Calculated properties

r2SCAN run on amorphous InGaZnO_x (In/Ga/Zn molar ratio 10/1/1), Ga atom (bonded to 5 O; 3.99 Å from the defect) at an O vacancy with one H 3.6 Å away (charge -1; as H on metal; the missing O was bonded to 3 In and 1 Zn; the metals nearest to the vacant site are In at 1.7 Å, In at 2.0 Å, In at 2.3 Å, In at 3.5 Å and In at 3.9 Å) (remark: such values missed their lab check; a learned potential made the glass; it may ionize in a larger cell; metals trap two of the electrons, and in HSE06 such forms are almost never as stable as charge +1) finished: quadrupole coupling C_Q of ⁷¹Ga = 16.4 MHz, field-gradient asymmetry η = 0.13
harmonic transition-state theory on rev-vdW-DF2 run on SiH2I* dissociation to SiH2* + I* over Si-terminated HfSi(210) (lattice constants b < c < a) (remark: this method missed its lab check on barriers) finished: log10 of the forward rate constant in s⁻¹ (200 °C) = 12.4, log10 of the forward rate constant in s⁻¹ (300 °C) = 12.4, log10 of the forward rate constant in s⁻¹ (400 °C) = 12.4, log10 of the backward rate constant in s⁻¹ (300 °C, per site at unit coverages) = 10.7
rev-vdW-DF2 run on hydroxylated α-Al2O3(0001), with 15.3 bridging OH per nm², band of the antisymmetric C-H stretch of CH3 bonded to C (2 modes per cell) at the reacting site after the step O-H* + Ru(EtCp)2 → O-Ru(EtCp)* + EtCpH, 1.4 nm² cell (remark: not checked against measurements; the product may have lower forms) finished: infrared intensity (per cell, field normal to the surface) = 11 km/mol
r2SCAN+rVV10//rev-vdW-DF2 run on the reaction Ni(dmap)2* → Ni(CH3N(CH3)CH2C(CH3)O)(dmap)* + H* on Ni/Si-terminated NiSi(111) precovered with 3.9 I per nm², 1.54 nm² cell, dmap: 1-dimethylamino-2-propoxide (remark: the same calculation in rev-vdW-DF2 missed its lab check on clean surfaces' barriers; the saddle has no imaginary mode on a rigid slab; any barrier to entering the layer is left out) finished: energy of the transition state relative to the gas-phase reactant = -1.92 eV
r2SCAN+rVV10 run on polar orthorhombic (Pca21) HfO2 with Y on 12.5% of the cation sites and compensating vacancies on 3.12% of the O sites, (001) film with εxx = εyy = -2% in the film plane, one Hf28Y4O62 SQS supercell, homogeneous reversal via space group Pbcm, O atoms traversing the cation planes finished: volume per cation site (at the transition state) = 32.93 Å³, calculated band gap (at the transition state) = 3.38 eV
r2SCAN on HSE06 geometries run on magnesia, Nb_Mg, charge +1, spin 1, about D4h symmetry, nucleus: Nb with 6 O at 2.11 to 2.18 Å, part of the defect and with the most spin (remark: transition-metal guests' couplings missed their lab check; much of the isotropic part may be the PAW potential's error; the PAW potential put a test molecule's isotropic part far off; the orbital term is left out, and may be large; in a test radical the isotropic part was over 25% off the all-electron value) finished: isotropic ⁹³Nb hyperfine coupling a = -264 MHz
r2SCAN run on Ti substituting for Al at the coincidence interface of RuAl(110) with Ti-terminated TiN(111), solute coverage 1 atom per 1.64 nm², 13:21 coincidence cell, 11.3° rotation, TiN strained 1.7% and -1.2% (remark: not checked against measurements; an idealized interface, with no sites tried inside the TiN; the conductor would break within itself first) finished: free-surface segregation energy from a substitutional site in bulk RuAl (negative if bound) (solute on the RuAl fracture surface) = -0.07 eV
ωB97X-D3(BJ) run on gaseous VO(OOH)Cl2 finished: dipole moment = 2.34 D
ωB97M-V//ωB97X-D3(BJ) run on gas-phase dissociative electron attachment e⁻ + BMe2(Me-amd) → BMe(Me-amd)⁻ + CH3, Me-amd: N,N'-dimethylacetamidinato (remark: not checked against measurements) finished: thermochemical threshold energy at 0 K = 3.32 eV
ωB97M-V/SMD//B3LYP-D4 run on wet chemical oxidation of the Si-Ge bond in SiGe (cluster model Si(GeH3)2(OH)-GeH3) by aqueous H2SO5, 3 additional explicit water molecules, 1 M preassociated etchant, stepwise oxidation (remark: this method missed its lab check; ωB97M-V's barriers for Ge and SiGe are far above those from measured etch rates) finished: Gibbs energy barrier at 25 °C (largest rise from the reactants or any minimum reached first) = 82.6 kJ/mol, log10 of the Eyring rate per bond in s⁻¹ (25 °C, 1 mol/L of preassociated etchant) = -1.7
harmonic transition-state theory on r2SCAN+rVV10//rev-vdW-DF2 run on the reaction CH2C* → CHC* + H* on Rh(100) (remark: the same calculation in rev-vdW-DF2 missed its lab check on barriers) finished: log10 of the forward rate constant in s⁻¹ (200 °C) = 9.7, log10 of the forward rate constant in s⁻¹ (300 °C) = 10.3, log10 of the forward rate constant in s⁻¹ (400 °C) = 10.7, log10 of the backward rate constant in s⁻¹ (300 °C, per site at unit coverages) = 6.8
r2SCAN+rVV10 run on S/Nb(110) with 19.6 S atoms nm⁻² adsorbed on the originally clean surface, reaction 1/2 S2(g) → S(surface), 0.92 nm² supercell (remark: this method missed its lab check; a rebuilt layer, which a real surface needn't reach) finished: mean reaction energy (from zero up to this coverage) = -3.33 eV, mean reaction energy (from 13.0 per nm² up to this coverage) = -2.89 eV
r2SCAN+rVV10 run on Zn-Hf co-doped wurtzite GaN with 8.33% Zn and 8.33% Hf on the cation sites, (0001)-oriented film at -2% biaxial strain, single Ga40Zn4Hf4N48 special quasirandom structure finished: mean Bader charge of Hf = 2.31 e, mean Bader charge of N = -1.68 e
ωB97M-V/SMD//B3LYP-D4 run on H3PO4-induced splitting of Si(OH)F2-OSiH3 (SiO2 model cluster) at its Si–O bond under aqueous conditions, 1 explicit waters beyond the reactants, c(etchant) = 1 mol/L, associative (remark: this method missed its lab check) finished: electronic energy of the reactant complex relative to the separated reactants = -43.1 kJ/mol, electronic energy of the first transition state relative to the separated reactants (Si-O forms) = -34.9 kJ/mol, electronic energy of the first intermediate relative to the separated reactants (adduct) = -42.8 kJ/mol, electronic energy of the second transition state relative to the separated reactants (H transfer) = -13.2 kJ/mol, electronic energy of the second intermediate relative to the separated reactants (adduct) = -17.6 kJ/mol, electronic energy of the third transition state relative to the separated reactants (Si-O breaks) = -12.6 kJ/mol
HSE06 run on interstitial gallium near the interface between amorphous HfO2 and the underlying amorphous InGaZn4O7, 0.1 Å inside a-HfO2 from interface 2, O coordination number 5 (q = +3) and 5 (q = +1) (remark: one site in one model; a metastable level; this method missed its lab check; includes rebonding) finished: vertical level above valence band of amorphous InGaZn4O7 (charge +1 to +2) = 1.55 eV, relaxation energy after the vertical transition (charge +1 to +2) = 0.56 eV, mass-weighted displacement ΔQ between the charge states (+2/+1) = 15.4 amu^½ Å
HSE06 run on O vacancy decorated with 2 F atoms near the amorphous HfO2/amorphous SiO2 interface, a-HfO2 side of interface 1, d = 2.0 Å (remark: one site in one model; not checked against measurements) finished: binding energy (positive if bound) relative to 2 separate atoms of interstitial F 4.7 Å into the amorphous HfO2 (Fermi level at the CBM of amorphous HfO2) = -2.54 eV
r2SCAN on HSE06 geometries run on monoclinic HfO2 in P21/c, Sr on Hf's site next to interstitial Cu, charge +2, spin 1/2, about C1 symmetry, nucleus: Hf with 7 O at 2.03 to 2.26 Å, 3.12 Å from the atom with the most spin finished: net spin on the atom (in its Voronoi cell) = -0.004 electrons
rev-vdW-DF2 run on the reaction SiH3Cl* → SiH3* + Cl* on Co/Si-terminated CoSi(100) precovered with 3.2 Me-amd per nm², 1.56 nm² cell, Me-amd: N,N'-dimethylacetamidinate (remark: this method missed its lab check on clean surfaces' barriers; the surface itself rearranges; the layer rearranges into a higher form than its reference, and a lower one may exist; it may split as it lands; the layer has a lower arrangement that the search missed) finished: activation barrier from the adsorbed reactant = 0.60 eV
HSE06 on r2SCAN geometries run on amorphous Ga-Zn mixed oxide with a molar Ga-to-Zn ratio of 1:5, O atom (bonded to 1 Ga and 3 Zn; 3.77 Å from the defect) at interstitial H (charge -1; as a hydroxyl; nearest metals Zn at 2.4 Å, Zn at 2.5 Å, Zn at 2.5 Å, Zn at 2.8 Å and Zn at 3.1 Å) (remark: such values missed their lab check; a learned potential made the glass; it may ionize in a larger cell; metals trap two of the electrons, and in HSE06 such forms are almost never as stable as charge +1) finished: quadrupole coupling C_Q of ¹⁷O = -2.75 MHz
r2SCAN run on amorphous In-Ga-Zn oxide (In:Ga:Zn = 5:1:3), O atom (bonded to 2 In and 2 Zn; 2.84 Å from the defect) at an O vacancy with one H 2.5 Å away (charge -1; as H on metal; the missing O was bonded to 3 In and 1 Zn; the metals nearest to the vacant site are In at 1.6 Å, In at 1.8 Å, Zn at 2.7 Å, In at 2.7 Å and In at 3.3 Å) (remark: such values missed their lab check; a learned potential made the glass; metals trap two of the electrons, and in HSE06 such forms are almost never as stable as charge +1) finished: quadrupole coupling C_Q of ¹⁷O = 2.32 MHz, field-gradient asymmetry η = 0.56
LAK on r2SCAN geometries run on amorphous InGaZnO_x (In/Ga/Zn molar ratio 2/1/1), O atom (bonded to 1 In and 2 Ga; 3.00 Å from the defect) at an O vacancy (charge +2; the missing O was bonded to 1 In, 2 Ga and 1 Zn; nearest metals In at 1.9 Å, Ga at 2.2 Å, Zn at 2.2 Å, Ga at 2.3 Å and Zn at 2.9 Å) (remark: such values missed their lab check; a learned potential made the glass) finished: quadrupole coupling C_Q of ¹⁷O = 4.59 MHz
r2SCAN run on zirconium mononitride in Fm-3m, no. 225, relaxed (110)[1-10] shear, constant hydrostatic P = 8 GPa, stress and strain measured from the pressurized state finished: volume change (at 1.4% shear strain) = 0.0 %, volume change (at 3.5% shear strain) = 0.2 %, volume change (at 7% shear strain) = 0.8 %, volume change (at 10.5% shear strain) = 1.7 %
PBE0-D3(BJ)/SMD//B3LYP-D4 with no outer waters and a literature proton hydration energy run on aqueous-phase deprotonation step [Hg(C3H3O4)(OH)(H2O)2] → [Hg(C3H2O4)(OH)(H2O)]⁻ + H2O + H⁺, ligand, in any protonation state: malonate (remark: the same calculation in ωB97M-V/SMD missed its lab check; the method's mean absolute error on like measurements is 4.1 log units) finished: pKa at 25 °C = 3.7
HSE06 run on gallium(III) phosphide, O_P-N_P pair, charge 0, spin 1/2, about Cs symmetry, nucleus: P with 4 Ga at 2.35 to 2.38 Å, 5.51 Å from the atom with the most spin (remark: the isotropic part lacks core polarization) finished: principal ³¹P hyperfine value (smallest in size) = 34.7 MHz, principal ³¹P hyperfine value (middle in size) = 35.4 MHz, principal ³¹P hyperfine value (largest in size) = 47.3 MHz